Computed values

## TaPt9Zn2 in P4/mmm
DFT (r2SCAN) results
5d-projected local density of states at the Fermi level per eV per tantalum atom: 0.28
5d-projected local density of states at the Fermi level per eV per platinum atom: 0.76
3d-projected local density of states at the Fermi level per eV per zinc atom: 0.012

## AuSnSe in Pnma
r2SCAN+rVV10 results
5d-projected local density of states at the Fermi level per eV per gold atom: 0.12
5s-projected local density of states at the Fermi level per eV per tin atom: 0.14
5p-projected local density of states at the Fermi level per eV per tin atom: 0.22
4p-projected local density of states at the Fermi level per eV per selenium atom: 0.23

## Hf4SiC2As in P-6m2
DFT (r2SCAN) results
5d-projected local density of states at the Fermi level per eV per hafnium atom: 0.50
3p-projected local density of states at the Fermi level per eV per silicon atom: 0.11
2p-projected local density of states at the Fermi level per eV per carbon atom: 0.041
4s-projected local density of states at the Fermi level per eV per arsenic atom: 0.005
4p-projected local density of states at the Fermi level per eV per arsenic atom: 0.21

## ZrTiRh in P4/nmm
DFT (r2SCAN) results
4d-projected local density of states at the Fermi level per eV per zirconium atom: 0.49
3d-projected local density of states at the Fermi level per eV per titanium atom: 0.60
4d-projected local density of states at the Fermi level per eV per rhodium atom: 0.42